First-principles data

r2SCAN with HSE06 band edges gives F on O's site in LiNbO3-type MgTiO3 (R3c) (in the growth that favours it most) (remark: further charges may be stable) a formation energy at the VBM for charge state +1 of -3.47 eV and a formation energy at the VBM for charge state 0 of 0.65 eV.